Calculated properties

reaction CF3C(O)2CHC(CF3)O* → hfac* + O* on Cu(111), hfac: hexafluoroacetylacetonate by optB88-vdW//rev-vdW-DF2 (remark: the same calculation in rev-vdW-DF2 missed its lab check) -> barrier height from the adsorbed reactant to the transition state 0.34 eV
reaction Ti(C6H6)2* → Ti(C6H6)* + C6H6* on Si-terminated C54-TiSi2(111) precovered with 17.6 Si per nm², 1.82 nm² cell by r2SCAN+rVV10//rev-vdW-DF2 (remark: the same calculation in rev-vdW-DF2 missed its lab check on clean surfaces' barriers; the layer is metastable; DFT didn't follow the whole path) -> barrier height from the adsorbed reactant to the transition state 0.76 eV, apparent activation barrier, referenced to the gas-phase reactant -0.82 eV
gas-phase dissociation IrCp(CO)(NMe3)⁺ → IrCp(NMe3) + CO⁺ by ωB97M-V//ωB97X-D3(BJ) (remark: not checked against measurements) -> 0 K dissociation energy 11.05 eV
Σ83 (119)[1-10] symmetric tilt grain boundary in rock-salt ZrN by PBEsol (remark: not checked against measurements) -> specific grain boundary energy 2.349 J m⁻²
a free-standing (101) film of 6 cation layers cut from tetragonal (P42/nmc) HfO2, indexed on a 3.6 × 3.6 × 5.2 Å cell, bare, doped with 2 Y for Hf and 1 O vacancy per 45 Å² cell, dopants in the middle layers by r2SCAN on r2SCAN+rVV10 geometries (remark: not checked against measurements; the doped film is only metastable) -> dopant solution energy (bixbyite Y₂O₃ consumed, monoclinic HfO₂ formed) -0.202 eV per Y, magnitude of the change in the vacuum-level step ΔE_vac due to doping 0.42 eV
hexagonal La2O3 (space group P-3m1), interstitial H next to interstitial O, charge +1, on the O site with 6 La at 2.73 Å, atom: O with 1 H at 0.98 Å, 6 La at 2.74 to 2.99 Å and 1 O at 3.40 Å, 1.0 Å from the defect by HSE06 ΔSCF on r2SCAN geometries (remark: such values missed their lab check) -> O 1s binding energy shift with respect to the corresponding site in the pristine bulk 3.00 eV, O 1s core-level binding energy shift relative to the average over O sites in the perfect crystal 2.74 eV
SiCH₃* -> CH₃* + Si* on NbSi₂(10-12) with Si termination by harmonic transition-state theory on optB88-vdW//rev-vdW-DF2 (remark: the same calculation in rev-vdW-DF2 missed its lab check on barriers; the surface itself rearranges) -> log₁₀ of the forward rate constant k_f (s⁻¹) at 200 °C -5.1, log₁₀ of the forward rate constant k_f (s⁻¹) at 300 °C -2.0, log₁₀ of the forward rate constant k_f (s⁻¹) at 400 °C 0.2, log10 of the reverse rate constant in s⁻¹ at 300 °C, per site at unit coverages 0.3
monoclinic HfO₂ (space group P2₁/c, monoclinic), substitutional W on the Hf site, charge -1, spin 3/2, about C1 symmetry, nucleus: O with 3 Hf at 2.07 to 2.13 Å and 1 W at 2.72 Å, 2.72 Å from the atom with the most spin by DD-PBE0 on HSE06 geometries -> a_iso(¹⁷O) -14.2 MHz, oxygen-17 anisotropic hyperfine constant b, defined by A∥ = a + 2b -1.83 MHz, nuclear quadrupole coupling constant of ¹⁷O 1.73 MHz, spin-up minus spin-down electron count in the atom's Voronoi cell 0.062 electrons
reaction Ru(EtCp)(dmpd)* → Ru(CH3C(CH)CHC(CH2)CH3)(EtCp)* + H* on Ru(0001) precovered with 1.3 (EtCp) per nm², 1.59 nm² cell, dmpd: 2,4-dimethylpentadienyl by rev-vdW-DF2 (remark: this method missed its lab check on clean surfaces' barriers; the barrier may be too high, as the path starts above the reactants' lowest state; any barrier to entering the layer is left out) -> apparent activation barrier, referenced to the gas-phase reactant -0.49 eV
alpha-Al2O3 (space group R-3c), interstitial O, charge -2, C2 symmetry, local vibrational mode: the 2nd highest of 2, mostly of atoms other than the defect's O by r2SCAN (remark: its lab check passed, but had no case like this) -> harmonic frequency ω 947 1/cm, vibrational wavenumber in the harmonic approximation using a cell with 80 sites and a single k point 951 1/cm, ¹⁸O-labelled mode wavenumber in the harmonic approximation (label replacing the ¹⁶O of the defect) 942 1/cm
O⁻ formation from gaseous CoOI by electron-induced ion-pair dissociation, leaving CoI⁺ by ωB97M-V//ωB97X-D3(BJ) (remark: not checked against measurements; unsure, as CCSD(T) disagrees) -> thermodynamic threshold (T = 0 K) 10.68 eV
diamond cubic Si (space group Fd-3m), B on Si's site next to interstitial Cr, charge +1, spin 2, about Cs symmetry, nucleus: Si with 4 Si at 2.35 to 2.46 Å and 1 Cr at 2.47 Å, 2.47 Å from the atom with the most spin, mean of 2 alike by DD-PBE0 on HSE06 geometries (remark: the isotropic part lacks core polarization) -> ²⁹Si a_iso 8.03 MHz, A_dip(²⁹Si) (A∥ = A_iso + 2A_dip) -1.77 MHz